{"compound": "ordered Sc₀.₅Ga₀.₅N", "space_group": "Cm, no. 8", "system": "Sn-on-Ga substitution (site 2 of 2), 1 out of 8", "method": "r2SCAN+D3(BJ)-ATM+SOC", "calculated largest Eg near the Fermi energy [eV]": 2.087, "calculated E_gap (HOMO-LUMO) [eV]": 0.000}
{"compound": "InPtCoHf", "space_group": "R3m, no. 160", "system": "Ge-on-In substitution, 1 out of 8", "method": "r2SCAN meta-GGA", "electronic DOS in a window of about ±0.4 eV centered on the Fermi energy [states/eV per atom]": 0.207, "total spin moment per cell [μB]": 0.013, "largest on-site spin moment [μB]": 1.715}